Computed values

r²SCAN gives SrMgZn4P4 [P2/m] a net moment of 0.00 μB/atom.